We ran AMSET without the carriers' screening of phonons (r2SCAN's bands fitted to HSE06's, with spin-orbit coupling) on AlHg2CuTe4 [I-4, no. 82] (temperature: 300, bands: hse06, carriers: electrons, doping: 19) and found that its AMSET-calculated electron mobility μ_e at 300 K is 810 cm²/(V s), its μ_e (AMSET, 300 K, second-best axis) is 816 cm²/(V s), its ratio of POP to total scattering rate for electrons in the pristine crystal at T = 300 K is 98 %, its 1/τ_POP (electrons, pure crystal, 300 K) is 25.0 per ps, its electron drift mobility μ computed using AMSET at a carrier density of 10¹⁹ cm⁻³ and 300 K is 452 cm²/(V s) and its electrical conductivity at an electron concentration of 10¹⁹ cm⁻³ and 300 K (AMSET) is 725 S/cm.
When kesterite Cu2ZnGeS4 [I-4] is calculated with AMSET without the carriers' screening of phonons (r2SCAN's bands fitted to HSE06's, with spin-orbit coupling), the AMSET-calculated electron mobility μ_e at 300 K is 525 cm²/(V s), the (S²σ)_max (n-type, T = 300 K, AMSET) is 5.9 μW/(cm K²), the Seebeck coefficient calculated with AMSET at 300 K and an electron concentration of 10¹⁹ cm⁻³ is -139 μV K⁻¹, the peak n-type ZT at 300 K with an assumed lattice thermal conductivity is 0.14, the μ_e (AMSET, 300 K, second-best axis) is 520 cm²/(V s) and the 1/τ_POP (electrons, pure crystal, 300 K) is 12.3 per ps.
We ran AMSET without the carriers' screening of phonons (r2SCAN's bands fitted to HSE06's, with spin-orbit coupling) on ZnMg2Te3 [Cc, no. 9] and found that its AMSET-calculated electron mobility μ_e at 300 K is 292 cm²/(V s), its (S²σ)_max (n-type, T = 300 K, AMSET) is 2.8 μW/(cm K²), its Seebeck coefficient calculated with AMSET at 300 K and an electron concentration of 10¹⁹ cm⁻³ is -110 μV K⁻¹, its peak n-type ZT at 300 K with an assumed lattice thermal conductivity is 0.08, its μ_e (AMSET, 300 K, second-best axis) is 291 cm²/(V s) and its 1/τ_POP (electrons, pure crystal, 300 K) is 32.9 per ps.
When Zn3MgTe4 [I-42m, no. 121] (temperature: 300, bands: hse06, carriers: electrons, doping: 18) is calculated with AMSET without the carriers' screening of phonons (r2SCAN's bands fitted to HSE06's, with spin-orbit coupling), the AMSET-calculated electron mobility μ_e at 300 K is 437 cm²/(V s), the μ_e (AMSET, 300 K, second-best axis) is 435 cm²/(V s), the ratio of POP to total scattering rate for electrons in the pristine crystal at T = 300 K is 97 %, the 1/τ_POP (electrons, pure crystal, 300 K) is 26.6 per ps, the AMSET electron mobility at 300 K for a carrier concentration of 10¹⁸ cm⁻³ is 294 cm²/(V s) and the conductivity from AMSET for 10¹⁸ cm⁻³ electron doping at 300 K is 47 S/cm.
When ZnLaCsTe3 [Cmcm, no. 63] is calculated with AMSET without the carriers' screening of phonons (r2SCAN's bands fitted to HSE06's, with spin-orbit coupling), the AMSET-calculated electron mobility μ_e at 300 K is 16 cm²/(V s), the (S²σ)_max (n-type, T = 300 K, AMSET) is 3.5 μW/(cm K²), the Seebeck coefficient calculated with AMSET at 300 K and an electron concentration of 10¹⁹ cm⁻³ is -301 μV K⁻¹, the peak n-type ZT at 300 K with an assumed lattice thermal conductivity is 0.10, the μ_e (AMSET, 300 K, second-best axis) is 9 cm²/(V s) and the 1/τ_POP (electrons, pure crystal, 300 K) is 187.8 per ps.
When AlScCO [R-3m, no. 166] (temperature: 300, bands: hse06, carriers: electrons, doping: 19) is calculated with AMSET without the carriers' screening of phonons (r2SCAN's bands fitted to HSE06's, with spin-orbit coupling), the AMSET-calculated electron mobility μ_e at 300 K is 199 cm²/(V s), the μ_e (AMSET, 300 K, second-best axis) is 278 cm²/(V s), the ratio of POP to total scattering rate for electrons in the pristine crystal at T = 300 K is 96 %, the 1/τ_POP (electrons, pure crystal, 300 K) is 17.7 per ps, the electron drift mobility μ computed using AMSET at a carrier density of 10¹⁹ cm⁻³ and 300 K is 105 cm²/(V s) and the electrical conductivity at an electron concentration of 10¹⁹ cm⁻³ and 300 K (AMSET) is 168 S/cm.
We ran AMSET (r2SCAN's bands fitted to HSE06's, without spin-orbit coupling) on AlCd2AgTe4 [I-42m, no. 121] (temperature: 300, bands: hse06, carriers: electrons, doping: 19) and found that its AMSET-calculated electron mobility μ_e at 300 K is 457 cm²/(V s), its μ_e (AMSET, 300 K, second-best axis) is 449 cm²/(V s), its ratio of POP to total scattering rate for electrons in the pristine crystal at T = 300 K is 97 %, its 1/τ_POP (electrons, pure crystal, 300 K) is 28.4 per ps, its electron drift mobility μ computed using AMSET at a carrier density of 10¹⁹ cm⁻³ and 300 K is 455 cm²/(V s) and its electrical conductivity at an electron concentration of 10¹⁹ cm⁻³ and 300 K (AMSET) is 729 S/cm.
We ran AMSET without the carriers' screening of phonons (r2SCAN's bands fitted to HSE06's, with spin-orbit coupling) on Ba3ThSe7 [Imm2] and found that its AMSET-calculated electron mobility μ_e at 300 K is 22 cm²/(V s), its (S²σ)_max (n-type, T = 300 K, AMSET) is 5.4 μW/(cm K²), its Seebeck coefficient calculated with AMSET at 300 K and an electron concentration of 10¹⁹ cm⁻³ is -322 μV K⁻¹, its peak n-type ZT at 300 K with an assumed lattice thermal conductivity is 0.15, its μ_e (AMSET, 300 K, second-best axis) is 9 cm²/(V s) and its 1/τ_POP (electrons, pure crystal, 300 K) is 188.5 per ps.